Mg6GaAl (P4/mmm), neutral aluminum vacancy defect (Vac_Al), 64-atom supercell by LDA -> electronic density of states near the Fermi level (within about 0.4 eV) 0.382 states/eV per atom
PtCuPS2 (Cmc2_1), neutral copper on the platinum site (Cu_Pt), 30-atom supercell by PBEsol -> mean radial shift ⟨Δr⟩ of the defect's first neighbours (negative if inward) -0.015 Å, maximum change in position of a host atom 0.043 Å
HfZr3C2N2 (Pmm2), substitutional titanium impurity at the zirconium site (Ti_Zr) (site 3 of 3), 1 of 12 replaced by OFR2 (remark: doubtful: it includes the strain energy of another functional's geometry) -> substitutional energy 0.35 eV
MnAu2Al (P4/mmm), substitutional rhenium impurity at the manganese site (Re_Mn), 1 of 8 replaced by TM (remark: not the ground state; doubtful: it includes the strain energy of another functional's geometry) -> substitutional energy 1.76 eV
Hf5S5Se3Te2 (Cm), neutral tellurium on the selenium site (Te_Se) (site 3 of 3), 30-atom supercell by HSE06+D3(BJ) -> computed largest spacing between adjacent energy levels near the Fermi level 0.548 eV, computed electronic gap between occupied and empty levels 0.548 eV
Ir2Ni (I4/mmm), substitutional gold impurity at the nickel site (Au_Ni), 1 of 9 replaced by PBEsol -> unit-cell edge length a 2.688 Å, lattice parameter c 10.94 Å, avg. dopant–NN distance (12 neighbors) 2.683 Å, relative change in volume per atom 2.073 %
Au3InAl (P21/m), (010) surface, 8.5 Å film by r²SCAN -> E_surf 0.81 J m-2
Cs2LiAgBr3Cl (P4mm) by MACE-MPA-0 (machine-learned potential) (remark: doubtful: the cell and its end members may not have kept one structure) -> Cs2LiAgBr4–Cs2LiAgCl4 mixing energy (P4mm endmembers as reference) -2.917 meV/atom
Li2PbGeSe4 (I-42m) by HSE06 -> computed energy gap 2.40 eV
Cu7GaSi2 (I4/mmm), (100) surface, 5.9 Å film by BEEF-vdW -> work function Φ 4.74 eV
NaSrBi (P-62m), (10-10) surface, 14.4 Å film by HSE06 -> avg. NN distance rNN 3.255 Å, slab thickness d between the centres of the outermost atoms 12.93 Å, closest atom–atom distance 3.112 Å
cubic SrTiO3, substitutional hafnium impurity at the strontium site (Hf_Sr), 1 of 8 replaced by PBEsol (remark: doubtful: the cell's symmetry or starting geometry may have kept it from a lower structure) -> net spin magnetisation per cell 0.227 Bohr magnetons, max. atomic spin moment ms 0.020 Bohr magnetons
Fe5Ag3PtNi (Pmm2) by EAM (force field) (remark: doubtful: the cell and its end members may not have kept one structure) -> Fe5Pt4Ni–Fe5Ag4Ni mixing energy (Pmmm endmembers as reference) 42.18 meV/atom
inverse perovskite La3InO, substitutional bismuth impurity at the indium site (Bi_In), 1 of 8 replaced by HSE06 (remark: doubtful) -> substitutional energy -0.23 eV
CaYPt2 (Amm2) by PBEsol -> lowest zone-centre optic mode frequency (negative when imaginary) 73.41 cm^-1
MnPdO4 (C2/m), two-dimensional structure, 1 layer thick by HSE06 (remark: not the ground state) -> computed energy gap 3.18 eV